First-principles data

We ran DFT (LDA) on orthorhombic Hg3CdSe2Te2 (#35) and found that its G_H is 14.65 GPa, its Young's modulus (Voigt–Reuss–Hill average) is 40.39 GPa, its Poisson's ratio (Voigt–Reuss–Hill average) is 0.378, its polycrystalline P-wave velocity is 3.089 km/s, its transverse sound velocity v_t of the polycrystalline aggregate is 1.367 km/s and its Debye temperature Θ_D from the average sound velocity is 148.1 K.
We ran DFT (r2SCAN) on monoclinic MgCd2STe2 (#8) (remark: without LO-TO splitting) and found that its maximum zone-center phonon frequency (no LO-TO splitting) is 335 1/cm.
We ran DFT (r2SCAN) on tetragonal intermetallic YZrBi (#139) and found that its crystal density is 8.108 g/cm³, its average nearest-neighbor distance is 3.117 Å, its a-axis lattice constant is 4.334 Å, its lattice constant c is 16.97 Å and its average distance from the Y site to its 5 nearest neighbors is 3.162 Å.
We ran hybrid DFT (HSE06) on Ag4Al (Cmmm) and found that its N(E) within ~0.2 eV of E_F is 0.259 states/eV per atom.
When triclinic AlAuSeS (#2) is calculated with r²SCAN+rVV10 (remark: doubtful: it includes the strain energy of another functional's geometry), the ΔE_mix vs. C2/c AuAlS2 and C2/c AuAlSe2 is 16.45 meV atom⁻¹.
We ran rVV10 on monoclinic Ge2SSe3 (#6) (remark: without LO-TO splitting) and found that its maximum zone-center phonon frequency (no LO-TO splitting) is 294 1/cm.
When MgGa3 (I4/mmm) is calculated with DFT-PBEsol, the atomic volume is 17.8 Å³ per atom.
We ran DFT (r2SCAN) on 2H-SiC (P63mc) (started as wurtzite) and found that its calculated band gap E_g is 2.66 eV. Measurements on it find a band gap of 3.3 eV (2H, indirect).